AgBSe2 (space group I-42d)
functional: r²SCAN
volume: 19.1 Å³ per atom

tetragonal ScRuCo2C (space group #123)
functional: DFT-LDA
density of states within about 0.4 eV of the Fermi level: 0.645 states/eV per atom
spin polarisation near the Fermi level: -19.88 %
largest spin moment on one atom: 0.472 μB

tetragonal RbBaAgVSe4 (space group #82)
functional: r²SCAN
energy of formation: -1.16 eV per atom

Ba3Sr3P3I2Cl (space group Cm)
functional: GGA-PBEsol
shear modulus (Hill average): 16.74 GPa
Young's modulus (Hill average): 42.39 GPa
highest zone-centre vibration of the computed cell: 234.3 cm⁻¹
energy of mixing from BaSrPCl and BaSrPI in the R3m structure: 13.9 meV/atom
Poisson's ratio (Hill average): 0.266
longitudinal speed of sound in a polycrystal: 3.526 km/s

WPdNi4 (space group F-43m)
functional: SevenNet-0 (machine-learned potential)
lowest optical phonon at the zone centre (negative if imaginary): -39.48 cm⁻¹

trigonal RbLaSe2 (space group #164)
functional: GGA-PBEsol
energy of formation: -1.74 eV per atom

orthorhombic NaLi5Br2I4 (space group #65)
functional: GGA-PBEsol
remark: doubtful
hole mass (harmonic mean over directions): 0.873 m_e

InAl2P3 (space group Imm2), +2.4% biaxial strain in the (001) plane
functional: SevenNet-0 (machine-learned potential)
energy relative to the unstrained cell: 8.514 meV/atom
mean in-plane stress, positive in tension: 2.517 GPa

tetragonal Ta2Zr5 (space group #139)
functional: GGA-PBEsol
volume: 20.9 Å³ per atom

PbGe2Si2 (space group R3m)
functional: HSE
remark: doubtful: it includes the strain energy of another functional's geometry
energy of formation: 0.24 eV per atom

trigonal LaY2NC2 (space group #164), -2% biaxial strain parallel to (0001)
functional: r²SCAN
lattice constant a: 3.537 Å
lattice constant c: 9.223 Å
density: 5.896 g/cm³
mean distance to the nearest neighbour: 2.528 Å
shortest distance from Y to its first shell of neighbours: 2.472 Å
longest distance from Y to its first shell of neighbours: 2.550 Å

monoclinic InGaSSe2 (space group #9), (010)-plane biaxial strain: -1.5%, cell clamped out of plane
functional: vdW-DF
energy relative to the unstrained cell: 2.622 meV/atom
mean in-plane stress, positive in tension: -0.994 GPa

HfNbN (space group Cmmm)
functional: r²SCAN+SOC
energy of formation: -1.15 eV per atom

B8 AlAs, +2.4% biaxial strain parallel to (0001)
functional: r²SCAN
calculated band gap: 0.00 eV
experimental value: unstrained AlAs (F-43m): band gap 2.15 eV (300 K)

Ba2Y2O5 (space group C2/m)
functional: GGA-PBEsol
static permittivity: 17.4

tetragonal Rb2ZnCl4 (space group #139)
functional: r²SCAN
hole mass (harmonic mean over directions): 0.944 m_e